Computed values

r2SCAN+rVV10 gives the reaction Hf(NO3)4 → HfN4O12* (with its ring open) at a full inhibitor layer of butanethiol (bound by BuSH → C4H9S* + ½ H2; 6.1 per nm²) on clean Cu(111) surface (lateral cell area: 1.48 nm²) (remark: a surface atom is drawn up, over an unknown barrier; an unconfirmed saddle) a reacting N-O distance at the transition state of 2.03 Å, a reacting N-Cu distance at the transition state of 2.75 Å and a reacting O-Cu distance at the transition state of 3.63 Å.
r2SCAN+rVV10 gives the reaction Hf(NO3)4 → HfN4O12* (with its ring open) at a full inhibitor layer of bis(dimethylamino)dimethylsilane (bound by SiMe2(NMe2)2 → SiC4H12N* + C2H6N*; 1.3 per nm²) on clean W(110) surface (lateral cell area: 1.48 nm²) a reacting N-O distance at the transition state of 1.61 Å, a reacting N-W distance at the transition state of 2.36 Å and a reacting O-W distance at the transition state of 2.09 Å.
r2SCAN+rVV10 gives the reaction Mo(MeCp)(CO)2(NO) → O* + C8H7MoNO2* (Mo(MeCp)(CO)2(NO) = dicarbonyl(methylcyclopentadienyl)(nitrosyl)molybdenum) at a full inhibitor layer of bis(dimethylamino)dimethylsilane (bound by SiMe2(NMe2)2 → SiC4H12N* + C2H6N*; 1.1 per nm²) on bare TiN(100) surface (lateral cell area: 1.78 nm²) (remark: its electronic state is in doubt) a reacting N-O distance at the transition state of 1.77 Å, a reacting N-Ti distance at the transition state of 2.00 Å and a reacting O-Ti distance at the transition state of 2.99 Å.
r2SCAN+rVV10 gives the reaction Mo(MeCp)(CO)2(NO) → O* + C8H7MoNO2* (Mo(MeCp)(CO)2(NO) = dicarbonyl(methylcyclopentadienyl)(nitrosyl)molybdenum) at a full inhibitor layer of butanethiol (bound by BuSH → C4H9S* + ½ H2; 5.9 per nm²), less one molecule per cell, on clean Mo(110) surface (lateral cell area: 1.54 nm²) (remark: the inhibitors move aside, over an unknown barrier) a reacting N-O distance at the transition state of 1.67 Å, a reacting N-Mo distance at the transition state of 3.18 Å and a reacting O-Mo distance at the transition state of 3.29 Å.